DFT results

Calculations on WMg<sub>3</sub>O<sub>6</sub> (R-3) (compare: mixture) with LDA against the same mixture relaxed again yield a formation energy with respect to competing phases (LDA) of 38 meV atom⁻¹.
Calculations on Au<sub>3</sub>CuTa<sub>8</sub> (Pmmm) (compare: mixture) with LDA against the same mixture relaxed again yield a formation energy with respect to competing phases (LDA) of 24 meV atom⁻¹.
Calculations on TmTi31C32 (thulium titanium carbide) (C2/m) (compare: mixture) with LDA against the same mixture relaxed again yield a formation energy with respect to competing phases (LDA) of 24 meV atom⁻¹.
With LDA against the same mixture relaxed again, we obtain for Al<sub>4</sub>Ag<sub>3</sub>Ta<sub>4</sub>C<sub>2</sub> (P-3m1) (compare: mixture) a formation energy with respect to competing phases (LDA) of 24 meV atom⁻¹.